{"compound": "gaseous CpH", "system": "name: cyclopentadiene", "method": "binary-encounter-Bethe (BEB) theory on Hartree-Fock orbitals with an ωB97M-V threshold", "maximum total electron-impact ionization cross section [Å²]": 11.2}
{"compound": "amorphous WO3 with 4.1 OH per nm² (a model of tungsten's native oxide)", "system": "bis(cyclopentadienyl)dihydridomolybdenum adsorbed, 1.46 nm² cell", "method": "transition-state theory on optB88-vdW//r2SCAN+rVV10", "remark": "not checked against measurements; one patch of a glass that a learned potential made", "activation energy for molecular desorption from the Arrhenius equation at 250 °C [eV]": 1.35, "log10 of the rate constant for non-dissociative desorption in s⁻¹ at 150 °C": 1.5, "log10 of the rate constant for non-dissociative desorption in s⁻¹ at 250 °C": 4.6, "log10 of the rate constant for non-dissociative desorption in s⁻¹ at 350 °C": 6.7, "log10 of the rate constant for non-dissociative desorption in s⁻¹ at 450 °C": 8.2}
{"compound": "gaseous Te(NH2)2⁻", "system": "doublet, anion of: diamidotellurium", "method": "ωB97X-D3(BJ)", "center–ligand internuclear distance R(Te–N) [Å]": 2.231, "θ_N-Te-N [degrees]": 151}
{"compound": "the reaction Al(Me-amd)* → Al* + Me-amd* on Al/Ni-terminated NiAl(110)", "system": "Me-amd: N,N'-dimethylacetamidinate", "method": "harmonic transition-state theory on r2SCAN+rVV10//rev-vdW-DF2", "remark": "the same calculation in rev-vdW-DF2 missed its lab check on barriers; the saddle has no imaginary mode on a rigid slab; DFT didn't follow the whole path", "200 °C forward rate constant, log10(k/s⁻¹)": -4.6, "300 °C forward rate constant, log10(k/s⁻¹)": -2.0, "400 °C forward rate constant, log10(k/s⁻¹)": -0.2, "300 °C reverse rate constant per site at unit coverages, log10(k/s⁻¹)": 10.7}
{"compound": "C-type scandium sesquioxide", "system": "Cu_i, most stable configuration on the diffusion path", "method": "DFT (r2SCAN)", "remark": "a rival form or path lies close; not checked against measurements", "lowest principal value of the defect elastic dipole, q = +1, Fermi energy at the valence-band maximum (expansion positive) [eV]": 6.8, "intermediate principal double-force moment of the defect (elastic dipole, positive = expansive), charge +1, Fermi level at the top of the valence band [eV]": 9.2, "P1 in the +1 charge state for EF = Ev (elastic dipole principal values ordered P1 ≥ P2 ≥ P3, positive for dilatation of the crystal) [eV]": 9.2}
{"compound": "Ge(001) 2×1 surface without co-adsorbates", "system": "reaction Cl* + H* → HCl(g) (recombinative desorption) at neighbouring atoms of two dimers in one row (Ge-Cl and Ge-H), 2.56 nm² surface cell", "method": "transition-state theory on RPBE//r2SCAN+rVV10", "remark": "r2SCAN+rVV10 missed its lab check on barriers; the products lie above the transition state", "log10 of k in 1/s for the activated step at a temperature of 300 °C": 2.8, "log10 of k in 1/s for the activated step at a temperature of 400 °C": 4.3, "log10 of k in 1/s for the activated step at a temperature of 500 °C": 5.4}
{"compound": "amorphous InGaZnO4 cooled from the melt at 270 K/ps", "system": "Ga atom (bonded to 5 O; 3.53 Å from the defect) at interstitial H (charge +1; as a hydroxyl; nearest metals Zn at 2.6 Å, In at 2.6 Å, In at 2.7 Å, Ga at 3.4 Å and Ga at 3.4 Å)", "method": "DFT (r2SCAN)", "remark": "not checked against measurements; a learned potential made the glass; without the cell's charged background, about 0.2 eV higher per unit of positive charge; with the core hole its sign may differ", "initial-state chemical shift of the Ga 1s binding energy from its mean in the defect-free film [eV]": -0.24, "initial-state Ga 1s core-level binding energy shift relative to the same atom in the defect-free structure [eV]": 0.03}
{"compound": "C2H2(ads) → 2 CH(ads) on NbSi2(10-12) with Si termination", "method": "rev-vdW-DF2", "transition-state C–C bond length for the bond being broken [Å]": 1.82, "ν_imag of the transition state (magnitude, slab frozen) [cm-1]": 384, "q_Bader(ads) at the TS [e]": -2.18, "zero-point energy correction to the forward activation energy [eV]": -0.09}
{"compound": "Si adatom on Co(0001)", "method": "r2SCAN+rVV10//rev-vdW-DF2", "remark": "the same calculation in rev-vdW-DF2 missed its lab check", "formation energy referenced to gas-phase SiH4 and H2 [eV]": -0.19}
{"compound": "gas-phase reaction Ta(NtBu)(OtBu)3 → Ta(NtBu)(OH)(OtBu)2 + Me2C=CH2", "method": "ωB97M(2)//PBE0-D3(BJ)", "remark": "not checked against measurements", "single-step barrier height in enthalpy at 298 K [kJ/mol]": 241.5}
{"compound": "indium zinc oxide (amorphous, 1 In per 1 Zn)", "system": "O atom (neighbours Zn at 1.93 Å (which has 4 O), In at 2.04 Å (5 O), In at 2.13 Å (6 O)), pristine structure from quench run 1, 1 eV line broadening, absolute energy scale set by the measured peak of ZnO", "method": "r2SCAN with a full core hole", "remark": "not checked against measurements; a learned potential made the glass", "oxygen K-edge photoabsorption cross section at peak 1 of 4 [Mb]": 0.92, "O K-edge XAS intensity at the top of peak 2 of 4 (as a cross section) [Mb]": 0.72, "O K-edge NEXAFS cross section at the 3rd of 4 maxima [Mb]": 0.70, "O K-edge XAS peak cross-section (peak 4 of 4) [Mb]": 0.71}
{"compound": "Ru(CH3)F4(ads) on Ru(0001)", "method": "rev-vdW-DF2", "remark": "this method missed its lab check; some starts fell apart, so it may be short-lived", "ΔE_form (ref. Ru(s), CH4(g), HF(g), H2(g)) [eV]": 0.39}
{"compound": "BN", "space_group": "F-43m", "system": "coherent twin boundary on (111), a rotation twin, with 10×10²⁰ free electrons per cm³", "method": "HSE06 on r2SCAN geometries", "remark": "not checked against measurements; the cell has little or no gap", "fault energy per unit area [mJ/m²]": 139}
{"compound": "pseudomorphic Pt on monolayer WSe2", "system": "2 monolayers", "method": "r2SCAN+rVV10", "work function [eV]": 5.46, "shortest distance between the first layer and substrate Se atoms [Å]": 2.45, "first-layer Bader charge per atom [e]": 0.01, "layer-resolved Hirshfeld spin moment per atom of the top layer, absolute value [Bohr magnetons]": 0.58, "surface-layer d-band centre with respect to the Fermi level [eV]": -1.77}
{"compound": "Al-doped Si (Fd-3m, 2.3×10²⁰ cm⁻³, 0.463 at.% substitutional Al)", "system": "regularly spaced neutral dopants, constrained to the pristine r2SCAN cell, no SO coupling", "method": "TASK on r2SCAN geometries", "remark": "not checked against measurements", "doped-to-undoped band velocity ratio at the Fermi surface, corrected for supercell band folding": 0.97, "unfolded spectral weight at the Fermi level [%]": 90, "Al character of the band at the Fermi surface [%]": 1.7, "Fermi-surface band character from the original atom on the dopant site, before substitution [%]": 0.5}
{"compound": "sublimation 1/2 Zn2(C10H24N3O)2(Me)2(s) → ZnC11H27N3O(g) (C10H24N3O has SMILES CN(C)CC([O-])(CN(C)C)CN(C)C)", "system": "P21/c molecular crystal with 2 formula units in the primitive unit cell", "method": "PBE0-D4//rev-vdW-DF2", "remark": "the same calculation in rev-vdW-DF2 missed its lab check on differences between like compounds", "energy of sublimation in the static-lattice approximation [kJ/mol]": 140.3, "ΔH_sub(298 K) [kJ/mol]": 134.8}